NbSe₈W₃ (space group Pmm2, orthorhombic), (010)-plane biaxial strain: -1% | PBE+D3(BJ) | mean atomic volume 19.8 Å3/atom